Calculated properties

Within HSE06, the Si_Hf-Ta_Hf associate in ferroelectric orthorhombic hafnium dioxide (remark: some electrons of Si_Hf–Ta_Hf(-4) may be the host's own; the host may rearrange around Si_Hf–Ta_Hf(-4)) is found to have a metastable transition level above valence band (-3/-4) of 5.30 eV, a metastable transition level below conduction band (-3/-4) of 0.78 eV, a metastable transition level above valence band (-4/-5) of 5.73 eV and a metastable transition level below conduction band (-4/-5) of 0.35 eV. Within r2SCAN, the N_O-Ti_Zr associate in monoclinic zirconium oxide is found to have a metastable transition level above valence band (+2/+1) of 1.38 eV, a metastable transition level above valence band (+1/0) of 1.29 eV and a metastable transition level above valence band (0/-1) of 1.05 eV.